Within rev-vdW-DF2, BaTl2Se4 [Cccm] is found to have an orientationally averaged effective hole mass (harmonic average) of 0.865 m_e, a GH of 12.82 GPa, an E_Hill of 33.03 GPa, a Poisson's ratio from the Hill-averaged bulk and shear moduli of 0.288 and a longitudinal wave velocity of the polycrystalline aggregate of 2.648 km/s.
Within MS1, calcium scandium zirconium oxide (CaSc2ZrO6) [R-3] (remark: doubtful) is found to have an orientationally averaged effective hole mass (harmonic average) of 2.677 m_e.
Sr3Sb2O8 [R-3m] was studied in HSE06 (remark: doubtful), where its orientationally averaged effective hole mass (harmonic average) equals 3.214 m_e.
Ca4CdTe5 [I4/mmm] was studied in r2SCAN+rVV10, where its orientationally averaged effective hole mass (harmonic average) equals 0.422 m_e.